DFT results

According to r²SCAN+rVV10, CsAsSeS₅ (Pnma) has a volume of 29 Å³ per atom.
At the r²SCAN level, the (001) surface plane of Ca₇Mn₁₆BeAs₁₆ (Cm) (remark: may be polar) shows a surface energy of 1.1 J/m².
At the DFT-LDA level, Sc₂SeS (R3̄m) shows a rigidity modulus of 55 GPa and a modulus of elasticity of 140 GPa.
According to r²SCAN, the (001) surface plane of Ni₃B (Pnma) (no spin) has a vacuum work function of 5.1 eV.
At the the study of a defect (r²SCAN, along one configuration coordinate) level, a P-for-S substitution (P_S) in Be₂SeS (Pna2₁) shows a width of the acceptor-related luminescence band at room temperature of 0.42 eV and a defect electron-phonon coupling strength (Huang-Rhys S) of 6.4.
According to GGA-PBEsol, the (11-23) surface of Pt2ZrAl (P63/mmc) has a vacuum work function of 4.2 eV.
According to r²SCAN+rVV10, Cs₁₁O₃Te₂ (R3̄c) has a theoretical density of 3.99 g/cc, a formation energy with respect to competing phases of 95 meV/atom, a cohesive energy Ec of 2.47 eV atom⁻¹ and a density of states at the Fermi energy of 0.18 per eV per atom.
According to r²SCAN+rVV10, the (010) surface plane of Ba₃Pd(PF₆)₈ (Amm2) has a surface energy of 0.2 J/m².
According to r²SCAN, Hf3BN (P21/m) has a volume of 14 Å³ per atom.
According to r²SCAN, 1T-IrTe₂ has a theoretical density of 9.88 g/cc, a formation energy with respect to competing phases of 37 meV/atom, a cohesive energy Ec of 4.20 eV atom⁻¹ and a density of states at the Fermi energy of 0.60 per eV per atom. When IrTe2 (P-3m1) is measured, the density is 10.3 g/cm³ (X-ray density).
According to r²SCAN+rVV10, Si16S31 (P1) has a computed smallest valence-to-conduction band separation at the same k-point of 2.63 eV.
According to a search for surface states (r²SCAN+rVV10), Mg₆ZnAlSbTe₇ (Pma2) (remark: may differ on a face or cut of like energy) has a surface band gap (semilocal DFT) of 2.30 eV.